DFT results

With optB88-vdW//rev-vdW-DF2, we obtain for the decomposition of surface-bound CH2NH2 to surface-bound CH2 and NH2 on silicon-terminated tetragonal WSi2(112) (remark: not checked against measurements; the surface itself rearranges) a reaction energy with each species adsorbed separately of -0.86 eV.